| formula | space group | system | functional | E_vac − E_CBM [eV] |
|---|---|---|---|---|
| GaInTe3 | Cc | (010)-oriented surface, 6.4-Å-thick slab | r2SCAN meta-GGA | 4.5 |